* calcite-type AlBO3 in R-3c, No. 167, gap: HSE06, wavelength: 193, thickness: 500: r2SCAN with independent particles and HSE06's gap, where absorption reaches 1 per μm (remark: by direct transitions alone, 0.59 eV above the indirect gap) absorption onset (α = 1 μm⁻¹) 8.53 eV
* trigonal Cs24Pr8InSb15O48 in P3m1, No. 156: r²SCAN formation energy per atom -2.08 eV/atom
* orthorhombic BiMg2O2(AsO4) in Cmcm, No. 63: r²SCAN optical dielectric constant calculated with r2SCAN 3.45
* rhombohedral Sc2NS in R-3m, No. 166: r²SCAN formation energy per atom -2.11 eV/atom
* monoclinic TbFeSi2 in P2_1/m, No. 11, (111)-oriented surface: r²SCAN E_vac − EF 4.11 eV
* monoclinic TeS4O14 in P2_1/c, No. 14: an optimally tuned hybrid (PBE-based) SR exact-exchange weight from optimal tuning 36.8 %, spread of the Wannier function used for tuning 1.13 Å²
* monoclinic La8Zn7GeC8 in Cm, No. 8: r²SCAN (remark: the magnetic order is undecided) magnetic moment per atom 0.03 μ_B/atom
* wolframite-type ZnMoO4: r2SCAN+U+rVV10 density 5.79 g/cc, decomposition energy ΔEd (compound minus competing phases) -64 meV atom⁻¹ [experiment: ZnMoO4 (P-1): density 4.34 g/cm³]
* monoclinic PbMg16Ti7O32 in C2, No. 5: r2SCANh calculated bandgap 4.63 eV
* ScZr2N3 in Immm, (105) surface: r2SCAN+rVV10 surface energy γ 2.25 J/m²
* NbVO5 in Pnma: HSE06 calculated bandgap 3.27 eV
* Zn2TeSe in P-4m2: HSE06+D3 magnetic moment per atom 0.00 μ_B/atom
* rhombohedral Sc2GeS in R-3m, No. 166, (10-14)-oriented surface, slab: large: learned potential, on a structure that it relaxed and DFT didn't MLIP adsorption energy of H (MLIP-relaxed structure, no DFT relaxation) 0.03 eV
* tetragonal Zn5In2S8 in I-4m2, No. 119, (100)-oriented surface: r²SCAN surface energy γ 0.47 J/m²
* HfTiN2 in R-3m: r²SCAN G 179 GPa, tensile modulus 441 GPa
* trigonal Al4V2O9 in P-3c1, No. 165: r2SCANh maximum on-site magnetic moment 1.53 Bohr magnetons, μ_0M_s 0.00 T, energy change from FM to the most stable non-FM ordering -2 meV per magnetic atom
* La3B2N5 in P21/c: DD-r2SCANH with spin-orbit coupling calculated bandgap 2.29 eV
* tetragonal W3Ru5B2 in P4/mbm, No. 127: r2SCAN+rVV10 calculated bandgap 0.00 eV
* trigonal BaZnO2 in P3_121, No. 152: G0W0@r2SCAN calculated difference between the direct and fundamental G0W0 band gaps without excitonic effects 0.02 eV
* AuCu3-type YIn3 in Pm-3m, (110) surface: LDA E_vac − EF 4.15 eV
* Zr4Cu2O in Fd-3m: r2SCAN+rVV10 compression modulus 148 GPa
* orthorhombic Pt2S3 in Pmmn, No. 59: r2SCAN+rVV10 density 7.51 g/cc, decomposition energy ΔEd (compound minus competing phases) 235 meV atom⁻¹, crystal binding energy relative to isolated atoms 4.53 eV/atom, total density of states (TDOS) at EF 0.07 per eV per atom
* MgAgSb in F-43m, (110) surface, slab: large: RPBE hydrogen adsorption energy calculated with the RPBE functional 0.213 eV
* trigonal Mg2ZnO3 in P-3m1, No. 164: r2SCAN+U, scaled to measurement r2SCAN+U-derived photon energy of Mn(II) emission 1.75 eV